DFT results

formula  symmetry  case  theory  remark  change in rigid work of separation per Cd atom relative to the pure crystal [eV]  rigid-block cohesive strength estimated at the separation of maximum traction in r2SCAN [GPa]  estimated change in peak cohesive stress (σ_max − σ_max,pure)/σ_max,pure at the r2SCAN peak-traction opening [%]
Cu  Fm-3m  cleavage through a sheet of Cd on Cu sites in the (111) plane, 4.52 Cd per nm² or 1 per 4 primitive cells of the plane, neutral cell, cut between atomic planes 2.06 Å apart  PBEsol on rescaled r2SCAN geometries  not checked against measurements  -0.64  20.4  -13.9
aluminium  Fm-3m  cleavage along a (111) plane doped with Cd at Al sites, Cd areal density 3.63 nm⁻², i.e. 1 per 4 in-plane primitive cells, uncharged cell, interlayer spacing 2.30 Å at the cut  r2SCAN+rVV10 on r2SCAN geometries  not checked against measurements  -0.48  11.7  -16.7